First-principles data

* rutile titanium(IV) oxide, +2% [001] uniaxial strain, lateral dimensions fixed: GFN1-xTB (tight binding) frequency of the lowest Γ-point optical mode (negative values denote imaginary frequencies) -204.8 cm^-1
* TaWS2Se2 (P3m1, #156), biaxially strained by +0.5% in the (0001) plane: DFT (PBEsol) (remark: doubtful) density of states N(E) averaged over approximately EF ± 0.4 eV 0.343 states/eV per atom
* BiSbSTe2 (Cm), +1.6% biaxial strain in the (100) plane: HSE06@PBE calculated smallest valence-to-conduction band gap at the same k-point 0.231 eV
* ordered CuCl0.75Br0.25 (P3m1, #156), [1-100] axis strained uniaxially by -1.2%: PET-MAD-S 1.6 (machine-learned potential) V/N 20 Å^3/atom
* Ga3AlN4 (Cm), +2% biaxial strain in the (100) plane: GFN1-xTB (tight binding) V/N 13 Å^3/atom
* barium zirconium tin oxide (Ba2ZrSnO6) (P4/mmm, #123), biaxially strained by +1.2% in the (110) plane: LAK me* 0.40 m_e
* gold chromium oxide (AuCrO2) (C2/m, #12): r2SCAN meta-GGA total magnetic moment per atom 0.0 μB per atom
* Fe3Cu5 intermetallic (Pmm2, #25): MACE-MPA-0 (machine-learned potential) (remark: without LO-TO splitting) highest-frequency Γ mode without LO–TO splitting 239 cm^-1
* galena (lead monosulfide) (Fm-3m, #225), +3.6% shear, axes [001] and [110]: optB86b-vdW strain energy per atom 2.042 meV per atom, τ 0.692 GPa
* HfNbVIrO8 (Pmmm, #47): DFT (PBE) (remark: doubtful: it includes the strain energy of another functional's geometry) ΔEf -2.3 eV/atom
* ordered GaP0.875As0.125 (Cm, #8): DFT (PBEsol) (remark: doubtful) me* 0.24 m_e
* ScBa2NbO6 (P4/mmm), +4.5% biaxial strain in the (001) plane: PET-MAD-S 1.6 (machine-learned potential) V/N 15 Å^3/atom